Task: estimate the r²SCAN+rVV10 result for Hg11Cd15Te20Se6 [R3m].
Answer: magnetic moment 0.00 μ_B/atom

Task: estimate the hybrid DFT (HSE06) result for gallium chromium oxide (GaCrO3) [R3c, No. 161].
Answer: maximum local moment m_max 2.47 Bohr magnetons, magnetization 0.72 T and energy by which FM order is favored over the best competing order 4 meV per magnetic atom

Task: estimate the hybrid DFT (HSE06) result for calcium hafnium titanium oxide (Ca4HfTi3O12) [P21/c, No. 14].
Answer: calculated energy gap 4.25 eV

Task: estimate the DFT (r2SCAN) result for Mn3Co4Si [I4/mmm].
Answer: ΔE_f -0.30 eV atom⁻¹

Task: estimate the HSEsol result for Ba12PdS28Zn11Zr2 [Fmm2, No. 42].
Answer: calculated energy gap 1.60 eV

Task: estimate the DFT (r2SCAN) result for Ta4Mo3Os [Pmmm].
Answer: B_0 257 GPa

Q: What does DFT (r2SCAN) give for cesium dysprosium iridium germanide (CsDyIr4Ge4) [P4/mmm, No. 123]?
A: The V/N is 21.4 Å^3/atom.

Q: What does HSE06 with spin-orbit coupling give for CuGeI3Sb [P-3m1, No. 164]?
A: The calculated energy gap is 1.46 eV.

Task: estimate the DFT (r2SCAN) result for silver zinc oxide (Ag2ZnO4) [Fddd, No. 70].
Answer: B_0 91 GPa

Q: What does DFT (r2SCAN) give for MoO8RbVZn2 [P21/c, No. 14]?
A: The V/N is 18.2 Å^3/atom.

Task: estimate the hybrid DFT (HSE06) result for RbTa3O7(O2) [C2/m].
Answer: V/N 14.8 Å^3/atom

Q: What does DFT (r2SCAN) give for lutetium hafnium nitride (Lu2Hf2N3) [R-3m, No. 166]?
A: The ΔE_f is -1.75 eV atom⁻¹.